Computed values

compound; case; functional; remark; result
amorphous In-Ga oxide (In:Ga = 1:5); "O atom (bonded to 3 Ga; 2.99 Å from the defect) at an O vacancy (charge 0; the missing O was bonded to 3 Ga; nearest metals Ga at 1.4 Å, Ga at 1.6 Å, Ga at 2.8 Å, Ga at 3.2 Å and Ga at 3.4 Å)"; DFT-r2SCAN; "such values missed their lab check; a learned potential made the glass"; "quadrupole coupling C_Q of ¹⁷O 6.59 MHz; field-gradient asymmetry η 0.15"
amorphous Ga-Zn oxide (Ga:Zn = 2:1); "O atom (bonded to 2 Ga and 2 Zn; 2.92 Å from the defect) at an O vacancy holding one H (charge -1; as H on metal; the missing O was bonded to 3 Ga; nearest metals Ga at 1.7 Å, Ga at 1.8 Å, Ga at 2.2 Å, Zn at 2.9 Å and Ga at 3.1 Å)"; LAK on r²SCAN geometries; "such values missed their lab check; a learned potential made the glass; metals trap two of the electrons"; quadrupole coupling C_Q of ¹⁷O 3.02 MHz
amorphous mixed oxide of indium, gallium and zinc in the atomic proportions 2:1:3; "O atom (bonded to 2 In and 2 Zn; 2.83 Å from the defect) at interstitial H (charge -1; as H on metal; nearest metals Zn at 1.7 Å, Zn at 1.7 Å, Zn at 2.5 Å, Zn at 2.7 Å and In at 3.0 Å)"; LAK on r²SCAN geometries; "such values missed their lab check; a learned potential made the glass; usually not the lowest form at this charge; includes a lasting rearrangement of the glass; the sign means little, as η is near 1"; quadrupole coupling C_Q of ¹⁷O 2.33 MHz
In-Ga-O in the amorphous phase (In:Ga at. ratio 1:2); "O atom (bonded to 1 In and 3 Ga; 3.75 Å from the defect) at an O vacancy (charge +2; the missing O was bonded to 1 In and 2 Ga; nearest metals Ga at 2.1 Å, In at 2.1 Å, Ga at 2.2 Å, Ga at 2.6 Å and Ga at 3.4 Å)"; DFT-r2SCAN; "such values missed their lab check; a learned potential made the glass"; "quadrupole coupling C_Q of ¹⁷O -2.53 MHz; field-gradient asymmetry η 0.77"
amorphous mixed oxide of indium, gallium and zinc in the atomic proportions 1:2:1; "O atom (bonded to 2 Ga and 2 Zn; 3.65 Å from the defect) at an O vacancy with one H 3.9 Å away (charge -1; as H on metal; the missing O was bonded to 1 In, 2 Ga and 1 Zn; the metals nearest to the vacant site are Ga at 1.8 Å, In at 2.0 Å, In at 2.2 Å, Zn at 2.5 Å and In at 3.2 Å)"; HSE06 on r²SCAN geometries; "such values missed their lab check; a learned potential made the glass; the structure isn't a minimum in HSE06; metals trap two of the electrons, and in HSE06 such forms are almost never as stable as charge +1; the sign means little, as η is near 1"; quadrupole coupling C_Q of ¹⁷O 3.84 MHz
amorphous In-Ga-Zn oxide (In:Ga:Zn = 2:3:1); "O atom (bonded to 1 In and 2 Ga; 3.52 Å from the defect) at an O vacancy holding one H (charge -1; as H on metal; the missing O was bonded to 1 In and 2 Ga; nearest metals In at 1.8 Å, Ga at 1.8 Å, Ga at 2.4 Å, Zn at 2.8 Å and In at 2.9 Å)"; DFT-r2SCAN; "such values missed their lab check; a learned potential made the glass; metals trap two of the electrons, and in HSE06 such forms are almost never as stable as charge +1"; "quadrupole coupling C_Q of ¹⁷O 5.75 MHz; field-gradient asymmetry η 0.19"
amorphous mixed oxide of indium, gallium and zinc in the atomic proportions 1:1:4; "O atom (bonded to 1 In, 1 Ga and 2 Zn; 2.84 Å from the defect) at interstitial H (charge +1; as a hydroxyl; nearest metals Zn at 2.4 Å, Zn at 2.4 Å, Zn at 2.4 Å, Zn at 2.6 Å and In at 2.7 Å)"; HSE06 on r²SCAN geometries; "such values missed their lab check; a learned potential made the glass; includes a lasting rearrangement of the glass"; quadrupole coupling C_Q of ¹⁷O 2.01 MHz
In-Ga-O in the amorphous phase (In:Ga at. ratio 2:1); "O atom (bonded to 2 In and 1 Ga; 2.82 Å from the defect) at an O vacancy (charge +2; the missing O was bonded to 4 In; nearest metals In at 2.1 Å, In at 2.2 Å, In at 2.4 Å, In at 2.7 Å and In at 3.2 Å)"; DFT-r2SCAN; "such values missed their lab check; a learned potential made the glass; the sign means little, as η is near 1"; "quadrupole coupling C_Q of ¹⁷O -5.40 MHz; field-gradient asymmetry η 0.95"
In-Zn-O in the amorphous phase (In:Zn at. ratio 2:1); O atom (bonded to 3 In and 1 Zn at 1.94 to 2.21 Å), quenched structure 6, no defects; HSE06 on r²SCAN geometries; "such values missed their lab check; a learned potential made the glass"; quadrupole coupling C_Q of ¹⁷O -2.31 MHz
In-Zn-O in the amorphous phase (In:Zn at. ratio 1:1); "O atom (neighbours In at 2.02 Å (which has 5 O), In at 2.05 Å (5 O), Zn at 2.09 Å (5 O), Zn at 2.33 Å (5 O); 2.54 Å from the defect) at an O vacancy (charge +2; the missing O was bonded to 3 In and 1 Zn; nearest metals Zn at 1.8 Å, In at 2.5 Å, In at 2.7 Å, In at 2.7 Å and Zn at 3.0 Å)"; DFT-r2SCAN; "such values missed their lab check; a learned potential made the glass; includes a lasting rearrangement of the glass"; "quadrupole coupling C_Q of ¹⁷O 2.77 MHz; field-gradient asymmetry η 0.64"
amorphous mixed oxide of indium, gallium and zinc in the atomic proportions 3:2:1; "O atom (of a hydroxyl; neighbours Ga at 1.88 Å (which has 4 O), Zn at 2.07 Å (5 O); H at 0.969 Å; 0.97 Å from the defect) at interstitial H (charge +1; as a hydroxyl; nearest metals Ga at 2.4 Å, Zn at 2.5 Å, Ga at 2.8 Å, Zn at 2.9 Å and Ga at 3.1 Å)"; LAK on r²SCAN geometries; "such values missed their lab check; a learned potential made the glass; the sign means little, as η is near 1"; "quadrupole coupling C_Q of ¹⁷O -6.75 MHz; field-gradient asymmetry η 0.85"
In-Zn-O in the amorphous phase (In:Zn at. ratio 1:3); "O atom (bonded to 1 In and 3 Zn; 3.37 Å from the defect) at an O vacancy (charge +2; the missing O was bonded to 2 In and 1 Zn; nearest metals In at 2.4 Å, In at 2.4 Å, Zn at 2.7 Å, Zn at 3.0 Å and Zn at 3.4 Å)"; DFT-r2SCAN; "such values missed their lab check; a learned potential made the glass"; "quadrupole coupling C_Q of ¹⁷O 3.31 MHz; field-gradient asymmetry η 0.40"
In-Zn-O in the amorphous phase (In:Zn at. ratio 5:1); "O atom (bonded to 3 In; 3.50 Å from the defect) at an O vacancy holding one H (charge +1; as H on metal; the missing O was bonded to 3 In; nearest metals In at 2.1 Å, In at 2.3 Å, In at 2.4 Å, Zn at 3.1 Å and In at 3.8 Å)"; LAK on r²SCAN geometries; "such values missed their lab check; a learned potential made the glass"; quadrupole coupling C_Q of ¹⁷O 2.65 MHz
In-Zn-O in the amorphous phase (In:Zn at. ratio 1:5); "O atom (bonded to 1 In and 3 Zn; 2.97 Å from the defect) at an O vacancy holding one H (charge +1; as H on metal; the missing O was bonded to 2 In and 2 Zn; nearest metals Zn at 2.0 Å, Zn at 2.0 Å, In at 2.2 Å, In at 2.9 Å and Zn at 3.2 Å)"; HSE06 on r²SCAN geometries; "such values missed their lab check; a learned potential made the glass"; quadrupole coupling C_Q of ¹⁷O -3.48 MHz
In-Ga-O in the amorphous phase (In:Ga at. ratio 1:1); O atom (bonded to 2 In and 1 Ga at 1.86 to 2.18 Å), quenched structure 7, no defects; HSE06 on r²SCAN geometries; "such values missed their lab check; a learned potential made the glass"; quadrupole coupling C_Q of ¹⁷O 5.33 MHz
Ga-Zn-O in the amorphous phase (Ga:Zn at. ratio 1:2); "O atom (bonded to 1 Ga and 3 Zn; 2.89 Å from the defect) at interstitial H (charge +1; as a hydroxyl; nearest metals Ga at 2.5 Å, Zn at 2.6 Å, Zn at 2.7 Å, Ga at 2.8 Å and Zn at 3.0 Å)"; DFT-r2SCAN; "such values missed their lab check; a learned potential made the glass; includes a lasting rearrangement of the glass"; "quadrupole coupling C_Q of ¹⁷O 1.31 MHz; field-gradient asymmetry η 0.85"
a-InGaZnO4 (cooling rate 3 K/ps); "O atom (bonded to 1 In, 1 Ga and 1 Zn; 3.08 Å from the defect) at an O vacancy (charge +2; the missing O was bonded to 2 In and 1 Ga; nearest metals Ga at 2.3 Å, In at 2.5 Å, Zn at 2.6 Å, In at 2.9 Å and Zn at 3.2 Å)"; LAK on r²SCAN geometries; "such values missed their lab check; a learned potential made the glass; includes a lasting rearrangement of the glass"; quadrupole coupling C_Q of ¹⁷O 3.98 MHz
amorphous In-Ga-Zn oxide (In:Ga:Zn = 1:3:6); "O atom (bonded to 1 In, 1 Ga and 1 Zn; 2.50 Å from the defect) at interstitial H (charge +1; as a hydroxyl; nearest metals Zn at 2.5 Å, Zn at 2.5 Å, Zn at 2.6 Å, Ga at 3.1 Å and In at 3.6 Å)"; LAK on r²SCAN geometries; "such values missed their lab check; a learned potential made the glass; includes a lasting rearrangement of the glass; the sign means little, as η is near 1"; quadrupole coupling C_Q of ¹⁷O -2.48 MHz
amorphous mixed oxide of indium, gallium and zinc in the atomic proportions 4:1:1; "O atom (bonded to 2 In and 1 Ga; 2.33 Å from the defect) at interstitial H (charge +1; as a hydroxyl; nearest metals Ga at 2.3 Å, Ga at 2.6 Å, In at 2.7 Å, Zn at 3.2 Å and In at 3.2 Å)"; DFT-r2SCAN; "such values missed their lab check; a learned potential made the glass"; "quadrupole coupling C_Q of ¹⁷O 3.95 MHz; field-gradient asymmetry η 0.14"
amorphous In-Ga-Zn oxide (In:Ga:Zn = 3:1:1); "O atom (bonded to 3 In and 1 Zn; 3.44 Å from the defect) at an O vacancy (charge +2; the missing O was bonded to 3 In and 1 Zn; nearest metals In at 2.5 Å, In at 2.6 Å, Zn at 2.7 Å, In at 2.9 Å and In at 3.4 Å)"; LAK on r²SCAN geometries; "such values missed their lab check; a learned potential made the glass"; quadrupole coupling C_Q of ¹⁷O 1.92 MHz
amorphous In-Ga-Zn oxide (In:Ga:Zn = 1:3:2); "O atom (bonded to 3 Ga; 3.57 Å from the defect) at an O vacancy (charge 0; the missing O was bonded to 2 Ga and 1 Zn; nearest metals Ga at 1.7 Å, Ga at 1.7 Å, Zn at 2.8 Å, Ga at 3.2 Å and Ga at 3.3 Å)"; LAK on r²SCAN geometries; "such values missed their lab check; a learned potential made the glass"; quadrupole coupling C_Q of ¹⁷O 5.91 MHz
amorphous In-Ga-Zn oxide (In:Ga:Zn = 1:4:1); "O atom (bonded to 3 Ga; 2.74 Å from the defect) at an O vacancy (charge +2; the missing O was bonded to 2 Ga and 2 Zn; nearest metals Ga at 2.0 Å, Zn at 2.4 Å, Ga at 2.8 Å, Zn at 2.9 Å and Zn at 3.3 Å)"; DFT-r2SCAN; "such values missed their lab check; a learned potential made the glass"; "quadrupole coupling C_Q of ¹⁷O 6.23 MHz; field-gradient asymmetry η 0.44"
amorphous mixed oxide of indium, gallium and zinc in the atomic proportions 5:1:6; "O atom (neighbours Ga at 1.85 Å (which has 4 O), Zn at 1.97 Å (4 O), Zn at 2.10 Å (4 O), In at 2.24 Å (6 O); 3.59 Å from the defect) at an O vacancy (charge 0; the missing O was bonded to 2 In and 2 Zn; nearest metals In at 1.8 Å, In at 1.9 Å, Zn at 2.0 Å, Zn at 2.6 Å and Ga at 3.7 Å)"; LAK on r²SCAN geometries; "such values missed their lab check; a learned potential made the glass"; "quadrupole coupling C_Q of ¹⁷O -2.26 MHz; field-gradient asymmetry η 0.38"
amorphous mixed oxide of indium, gallium and zinc in the atomic proportions 10:1:1; O atom (bonded to 4 In at 2.15 to 2.24 Å), quenched structure 5, no defects; HSE06 on r²SCAN geometries; "such values missed their lab check; a learned potential made the glass"; quadrupole coupling C_Q of ¹⁷O -1.26 MHz